compound; symmetry; theory; Fermi-level density of states [per eV per atom]
Ca2Pt3CuGe4; P-4m2; r2SCAN meta-GGA; 0.40
Nb3SeS3; P63/m, No. 176; r2SCAN meta-GGA; 0.44
Cu2Au7Al2; C2/m; r2SCAN meta-GGA; 0.30
SrBi(CO3)2; C2/c, No. 15; r2SCAN meta-GGA; 0.022
CaLa2Sn5; Cmcm, No. 63; r2SCAN meta-GGA; 0.46
MgMn6P4; P-6m2, No. 187; r2SCAN meta-GGA; 0.41
CaY3Ir; P21/m, No. 11; r2SCAN meta-GGA; 0.86
La2NiRhSi4; Amm2; r2SCAN meta-GGA; 0.50
DyCrB4; Pbam, No. 55; r2SCAN meta-GGA; 0.040
HfTiZn2; P4/mmm, No. 123; r2SCAN meta-GGA; 0.24
La2AuGa; P21/m; r2SCAN meta-GGA; 0.74
BaMg2InSi; I4mm, No. 107; r2SCAN meta-GGA; 0.29
Mg5Ag5Zn2; R-3m, No. 166; r2SCAN meta-GGA; 0.29
Pd9Au2Bi4; P-3m1, No. 164; r2SCAN meta-GGA; 0.31
hcp Co; P63/mmc; r2SCAN meta-GGA; 0.79
PdAgSn; P4/nmm; r2SCAN meta-GGA; 0.35
Ta2VRu3; Cmmm, No. 65; r2SCAN meta-GGA; 0.89
LaPt5Ga2; Immm; r2SCAN meta-GGA; 0.43
SrCu7O12; Im-3, No. 204; r2SCAN meta-GGA; 0.40
CoPt3Sb8; R-3, No. 148; r2SCAN meta-GGA; 0.30
Fe2CoSnC; Cmmm, No. 65; r2SCAN meta-GGA; 0.42
Ca2Ni2Ge3; Cmcm, No. 63; r2SCAN meta-GGA; 0.44
Sc2Mn4Si3C3; C2/c, No. 15; r2SCAN meta-GGA; 0.32
NiCu2Al2; C2/c; r2SCAN meta-GGA; 0.33
HfSi2 (hafnium disilicide); Fddd, No. 70; r2SCAN meta-GGA; 0.29
Mg2Pd9Zn; P4/mmm, No. 123; r2SCAN meta-GGA; 0.94
Pd6Al2Ge; P42/mnm, No. 136; r2SCAN meta-GGA; 0.41
CaY3Zr2N6; C2/m, No. 12; r2SCAN meta-GGA; 0.14
PtCu2Sn8; C2/m, No. 12; r2SCAN meta-GGA; 0.31
ScRu2Sn; P4/mmm, No. 123; r2SCAN meta-GGA; 0.46
CaPdAl; P-62m, No. 189; r2SCAN meta-GGA; 0.48
Mn2CoNi; P4/mmm, No. 123; r2SCAN meta-GGA; 0.48